According to r²SCAN, the point defect Mo_i in 3C-silicon carbide (most stable configuration on the diffusion path) (remark: not checked against measurements) has a relaxation volume (charge +1, Fermi level at the valence band top) of 18.6 Å³ and a relaxation volume (charge +1, Fermi level at the conduction band bottom) of 18.1 Å³.
According to HSE06, the Mg_Al–N_O center in rhombohedral perovskite LAO (ground-state structure at each charge state q) (remark: rough, as the host's stress is far from linear; not checked against measurements) has a relaxation volume (charge +4, Fermi level at the valence band top) of 22.1 Å³, a relaxation volume (charge +4, Fermi level at the conduction band bottom) of 16.3 Å³, a slope of the formation energy with tensile biaxial strain in the (001) plane (charge +4, Fermi level at the valence band top) of -304 meV/%, a slope of the formation energy with tensile strain under uniaxial stress along [100] (charge +4, Fermi level at the valence band top, minimum over orientations) of -182 meV/% and a slope of the formation energy with tensile strain under uniaxial stress along [100] (charge +4, Fermi level at the valence band top, maximum over orientations) of 129 meV/%.
At the HSE06 level, the F_O–Zr_Hf center in o-hafnia (Pca21) (ground-state structure at each charge state q) (remark: not checked against measurements) shows a relaxation volume (charge 0) of 3.5 Å³.
At the DD-r²SCAN level, Si on Al's site next to Zr on Al's site in wurtzite AlN (P63mc) (in its lowest form at each charge) (remark: not checked against measurements) shows a relaxation volume (charge +1, Fermi level at the valence band top) of 6.2 Å³, a relaxation volume (charge +1, Fermi level at the conduction band bottom) of 13.2 Å³, a slope of the formation energy with tensile biaxial strain in the (001) plane (charge +1, Fermi level at the valence band top) of -115 meV/%, a slope of the formation energy with tensile strain under uniaxial stress along [100] (charge +1, Fermi level at the valence band top, minimum over orientations) of -74 meV/% and a slope of the formation energy with tensile strain under uniaxial stress along [100] (charge +1, Fermi level at the valence band top, maximum over orientations) of -12 meV/%.
According to HSE06, interstitial Be in zinc-blende InP (F-43m) (in the lowest form on its migration path) (remark: a rival form or path lies close; the same calculation in r2SCAN missed its lab check) has a relaxation volume (charge +2, Fermi level at the valence band top) of 11.4 Å³ and a relaxation volume (charge +2, Fermi level at the conduction band bottom) of 39.7 Å³.
According to r²SCAN, the point defect Ni_Si in zinc-blende SiGe (F-43m) (ordered alloy, ground-state structure in each charge state) (remark: not checked against measurements) has a relaxation volume (charge +1, Fermi level at the valence band top) of -4.5 Å³, a relaxation volume (charge +1, Fermi level at the conduction band bottom) of -7.3 Å³, a slope of the formation energy with tensile biaxial strain in the (001) plane (charge +1, Fermi level at the valence band top, minimum over orientations) of -5 meV/%, a slope of the formation energy with tensile biaxial strain in the (001) plane (charge +1, Fermi level at the valence band top, maximum over orientations) of 102 meV/%, a slope of the formation energy with tensile strain under uniaxial stress along [110] (charge +1, Fermi level at the valence band top, minimum over orientations) of -3 meV/% and a slope of the formation energy with tensile strain under uniaxial stress along [110] (charge +1, Fermi level at the valence band top, maximum over orientations) of 49 meV/%.
At the r²SCAN level, zinc substituting for boron in cubic boron monoarsenide (No. 216) (in its lowest form at each charge) (remark: not checked against measurements) shows a relaxation volume (charge 0) of 14.3 Å³, a slope of the formation energy with tensile biaxial strain in the (001) plane (charge 0) of -194 meV/%, a slope of the formation energy with tensile strain under uniaxial stress along [110] (charge 0, minimum over orientations) of -121 meV/% and a slope of the formation energy with tensile strain under uniaxial stress along [110] (charge 0, maximum over orientations) of -69 meV/%.
At the HSE06 level, the Ga_Zn–N_O center in wurtzite zinc(II) oxide (ground-state structure at each charge state q) (remark: not checked against measurements) shows a relaxation volume (charge +1, Fermi level at the valence band top) of 2.2 Å³, a relaxation volume (charge +1, Fermi level at the conduction band bottom) of 4.8 Å³, a slope of the formation energy with tensile biaxial strain in the (001) plane (charge +1, Fermi level at the valence band top) of -73 meV/%, a slope of the formation energy with tensile strain under uniaxial stress along [100] (charge +1, Fermi level at the valence band top, minimum over orientations) of -22 meV/% and a slope of the formation energy with tensile strain under uniaxial stress along [100] (charge +1, Fermi level at the valence band top, maximum over orientations) of -20 meV/%.
At the HSE06 level, C on N's site next to Mg on Si's site in beta-Si3N4 (P63/m) (in its lowest form at each charge) (remark: the pair may not be bound; not checked against measurements) shows a relaxation volume (charge -2, Fermi level at the valence band top) of 13.5 Å³ and a relaxation volume (charge -2, Fermi level at the conduction band bottom) of 9.0 Å³.
According to r²SCAN, N at a vacancy of Ni near Ni on Al's site in Ni2Al3 (P-3m1) (replacing one 1a Al atom) has a relaxation volume (180-site supercell) of -3.0 Å³, a distance from the defect atom to the nearest Al atom of 1.85 Å and a Bader charge of the N defect atom of -2.19 e.
At the HSE06 level, the Mg_Si–Sn_Si center in quartz (silicon dioxide) (P3221) (ground-state structure at each charge state q) (remark: not checked against measurements) shows a relaxation volume (charge -1, Fermi level at the valence band top) of 17.0 Å³ and a relaxation volume (charge -1, Fermi level at the conduction band bottom) of 0.1 Å³.
At the HSE06 level, Ti on Ga's site next to Zn on Ga's site in beta-Ga2O3 (C2/m) (in its lowest form at each charge) (remark: not checked against measurements) shows a relaxation volume (charge +1, Fermi level at the valence band top) of 5.2 Å³ and a relaxation volume (charge +1, Fermi level at the conduction band bottom) of 12.6 Å³.
At the DD-r²SCAN level, the Fe_Ga–Be_i center in hexagonal gallium(III) nitride (ground-state structure at each charge state q) (remark: not checked against measurements) shows a relaxation volume (charge +1, Fermi level at the valence band top) of 7.2 Å³, a relaxation volume (charge +1, Fermi level at the conduction band bottom) of 13.3 Å³, a slope of the formation energy with tensile biaxial strain in the (001) plane (charge +1, Fermi level at the valence band top) of -99 meV/%, a slope of the formation energy with tensile strain under uniaxial stress along [100] (charge +1, Fermi level at the valence band top, minimum over orientations) of -35 meV/% and a slope of the formation energy with tensile strain under uniaxial stress along [100] (charge +1, Fermi level at the valence band top, maximum over orientations) of -31 meV/%.
At the r²SCAN level, the point defect S_i in TaN (tantalum mononitride) (P-6m2) (lowest-energy site, S kicks out N and occupies its site, S coordinated by 6 Ta and 4 N, host N displaced off-lattice) (remark: rough, from a coarse k-mesh) shows a relaxation volume of 20.0 Å³.
At the HSE06 level, an interstitial vanadium atom in hexagonal germania (most stable configuration on the diffusion path) (remark: a rival form or path lies close; not checked against measurements) shows a relaxation volume (charge +2, Fermi level at the valence band top) of 6.8 Å³ and a relaxation volume (charge +2, Fermi level at the conduction band bottom) of 24.8 Å³.
According to r²SCAN, La on Zr's site next to Sc on Hf's site in HfZrO4 (Pc) (an ordered alloy, in its lowest form at each charge) (remark: not checked against measurements) has a relaxation volume (charge 0) of 13.0 Å³, a slope of the formation energy with tensile biaxial strain in the (001) plane (charge 0) of -186 meV/% and a slope of the formation energy with tensile strain under uniaxial stress along [100] (charge 0) of -72 meV/%.
At the r²SCAN level, Br trapped at a vacancy of Ni in Ni3Al (Pm-3m) (Br next to 8 Ni and 4 Al) (remark: run without spin, though r2SCAN would give the crystal moments; rough, from a coarse k-mesh) shows a relaxation volume of 9.3 Å³.
According to DD-r²SCAN, the Te_As–Zn_Ga center in ZB gallium(III) arsenide (ground-state structure at each charge state q) has a relaxation volume (charge 0) of 11.2 Å³, a slope of the formation energy with tensile biaxial strain in the (001) plane (charge 0) of -60 meV/%, a slope of the formation energy with tensile strain under uniaxial stress along [110] (charge 0, minimum over orientations) of -32 meV/% and a slope of the formation energy with tensile strain under uniaxial stress along [110] (charge 0, maximum over orientations) of -27 meV/%.
At the r²SCAN level, N on O's site next to P on Si's site in ZrSiO4 (I41/amd) (in its lowest form at each charge) (remark: not checked against measurements) shows a relaxation volume (charge 0) of -0.4 Å³, a slope of the formation energy with tensile biaxial strain in the (001) plane (charge 0) of -24 meV/%, a slope of the formation energy with tensile strain under uniaxial stress along [100] (charge 0, minimum over orientations) of -16 meV/% and a slope of the formation energy with tensile strain under uniaxial stress along [100] (charge 0, maximum over orientations) of -7 meV/%.
According to DD-r²SCAN, the Sb_Si–C_i center in diamond cubic silicon (ground-state structure at each charge state q) has a relaxation volume (charge +1, Fermi level at the valence band top) of 20.6 Å³, a relaxation volume (charge +1, Fermi level at the conduction band bottom) of 17.9 Å³, a slope of the formation energy with tensile biaxial strain in the (001) plane (charge +1, Fermi level at the valence band top, minimum over orientations) of -249 meV/%, a slope of the formation energy with tensile biaxial strain in the (001) plane (charge +1, Fermi level at the valence band top, maximum over orientations) of 13 meV/%, a slope of the formation energy with tensile strain under uniaxial stress along [110] (charge +1, Fermi level at the valence band top, minimum over orientations) of -127 meV/% and a slope of the formation energy with tensile strain under uniaxial stress along [110] (charge +1, Fermi level at the valence band top, maximum over orientations) of 48 meV/%.
At the r²SCAN level, the point defect He_i in Pd (palladium) (Fm-3m) (other low-energy He position, CN = 3 (Pd), 1.42 Å to the nearest regular Pd lattice site) (remark: run without spin, though r2SCAN would give the crystal moments; rough, from a coarse k-mesh) shows a relaxation volume of 10.3 Å³.
At the HSE06 level, Si on Ga's site next to Zn on Ga's site in CuAu-I ordered InGaAs2 (P-4m2) (an ordered alloy, in its lowest form at each charge) (remark: not checked against measurements) shows a relaxation volume (charge 0) of -4.6 Å³, a slope of the formation energy with tensile biaxial strain in the (001) plane (charge 0) of 15 meV/%, a slope of the formation energy with tensile strain under uniaxial stress along [100] of the tetragonal cell (charge 0, minimum over orientations) of 6 meV/% and a slope of the formation energy with tensile strain under uniaxial stress along [100] of the tetragonal cell (charge 0, maximum over orientations) of 9 meV/%.
At the DD-r²SCAN level, the Ge_Al–Si_Al center in corundum (aluminum oxide) (ground-state structure at each charge state q) (remark: the pair may not be bound; not checked against measurements) shows a relaxation volume (charge +2, Fermi level at the valence band top) of -0.5 Å³, a relaxation volume (charge +2, Fermi level at the conduction band bottom) of 15.6 Å³, a slope of the formation energy with tensile biaxial strain in the (001) plane (charge +2, Fermi level at the valence band top) of 185 meV/%, a slope of the formation energy with tensile strain under uniaxial stress along [100] (charge +2, Fermi level at the valence band top, minimum over orientations) of 65 meV/% and a slope of the formation energy with tensile strain under uniaxial stress along [100] (charge +2, Fermi level at the valence band top, maximum over orientations) of 66 meV/%.
At the r²SCAN level, the point defect N_i in PtAl2 (platinum dialuminide) (Fm-3m) (with one Pt atom displaced off-site) shows a relaxation volume (192-site supercell) of -0.1 Å³, a distance from the defect atom to the nearest Al atom of 1.92 Å and a Bader charge of the N defect atom of -2.47 e.
According to r²SCAN, an added C atom in CoSi2 (Fm-3m) (having taken the site of one Co, which it pushed off) (remark: another form may be the real one; probably only metastable against splitting into two defects) has a relaxation volume (192-site supercell) of 2.1 Å³, a distance from the defect atom to the nearest Si atom of 1.99 Å and a Bader charge of the C defect atom of -2.50 e.
At the PBEsol level, the point defect Zn_i in α-calcium fluoride (most stable configuration on the diffusion path) (remark: a rival form or path lies close; not checked against measurements) shows a relaxation volume (charge +2, Fermi level at the valence band top) of 16.8 Å³ and a relaxation volume (charge +2, Fermi level at the conduction band bottom) of 38.4 Å³.
At the r²SCAN level, nitrogen trapped by the nickel vacancy in NiSi2 (nickel disilicide) (Fm-3m) (N at a site neighboring 3 Si) (remark: rough, from a coarse k-mesh) shows a relaxation volume of 1.0 Å³.
At the DD-r²SCAN level, the point defect Au_Zn in sphalerite (zinc sulphide) (ground-state structure at each charge state q) (remark: not checked against measurements) shows a relaxation volume (charge 0) of 5.6 Å³, a slope of the formation energy with tensile biaxial strain in the (001) plane (charge 0, minimum over orientations) of -71 meV/%, a slope of the formation energy with tensile biaxial strain in the (001) plane (charge 0, maximum over orientations) of 2 meV/%, a slope of the formation energy with tensile strain under uniaxial stress along [110] (charge 0, minimum over orientations) of -50 meV/% and a slope of the formation energy with tensile strain under uniaxial stress along [110] (charge 0, maximum over orientations) of 13 meV/%.
At the r²SCAN level, P migration by the interstitial mechanism in RhSi (Pnma) (at rest P takes a site of Si and pushes that atom out, at the highest saddle for diffusion along [010], P next to 6 Rh and 4 Si, host Si displaced off the lattice sites) (remark: rough, from a coarse k-mesh) shows a relaxation volume of 16.1 Å³.
According to r²SCAN, the point defect Br_i in rutile stannic oxide (most stable configuration on the diffusion path) (remark: a rival form or path lies close; not checked against measurements) has a relaxation volume (charge +1, Fermi level at the valence band top) of 21.4 Å³ and a relaxation volume (charge +1, Fermi level at the conduction band bottom) of 30.0 Å³.
At the DD-r²SCAN level, the O_C–Sn_C center in diamond (carbon) (ground-state structure at each charge state q) shows a relaxation volume (charge 0) of 17.9 Å³, a slope of the formation energy with tensile biaxial strain in the (001) plane (charge 0, minimum over orientations) of -1098 meV/%, a slope of the formation energy with tensile biaxial strain in the (001) plane (charge 0, maximum over orientations) of -611 meV/%, a slope of the formation energy with tensile strain under uniaxial stress along [110] (charge 0, minimum over orientations) of -639 meV/% and a slope of the formation energy with tensile strain under uniaxial stress along [110] (charge 0, maximum over orientations) of -191 meV/%.
At the r²SCAN level, chlorine trapped by the silicon vacancy in Ti5Si3 (pentatitanium trisilicide) (P63/mcm) (Cl with 9 Ti and 2 Si neighbors) (remark: rough, from a coarse k-mesh) shows a relaxation volume of -1.7 Å³.